When the orthorhombic VTe₃ (010) surface [Cmcm, #63] is calculated with r²SCAN+rVV10, the work function is 5.00 eV. When the orthorhombic Nb₆BiSb (111) surface [Fmmm, #69] is calculated with DFT (r2SCAN) (remark: perhaps lowered by a distortion), the surface energy is 1.38 J/m2. When cubic LiMn₂Si [Fm3̄m, #225] is calculated with DFT (r2SCAN), the volume is 12.7 Å³/atom. When tetragonal YMnC [P4₂/nnm, #134] is calculated with DFT (r2SCAN), the density is 5.20 g/cm³, the energy above competing phases is 11 meV/atom, the cohesive energy is 5.32 eV/atom and the states at Fermi level is 0.54 per eV per atom. We ran DFT (r2SCAN) on orthorhombic MgScZrN₃ [Imm2, #44] and found that its formation energy is -1.80 eV/atom. We ran DFT (r2SCAN) on the cubic KCo₃Ru₄O₁₂ (310) surface [Im3̄, #204] and found that its surface energy is 1.56 J/m2. When hexagonal Ti₂Zn₃Si [P6₃/mmc, #194] is calculated with DFT (r2SCAN), the volume is 14.4 Å³/atom. When monoclinic HgTeS₃ [P2₁, #4] is calculated with DFT (r2SCAN), the net magnetic moment is 0.00 μB/atom. We ran r²SCAN+rVV10 on triclinic Ga₂AlSbTe₆ [P1, #1] and found that its volume is 32.5 Å³/atom. We ran r²SCAN+rVV10 on Mg2Ti(CN2)N2 [P63/mmc] and found that its net magnetic moment is 0.00 μB/atom. We ran r²SCAN+U on triclinic Ni₂MoO₆ [P1̄, #2] and found that its density is 3.97 g/cm³ and its energy above competing phases is 175 meV/atom. We ran r²SCAN+rVV10 on rhombohedral ordered CuSe₀.₂S₀.₈ [R3̄m, #166] and found that its volume is 17.1 Å³/atom.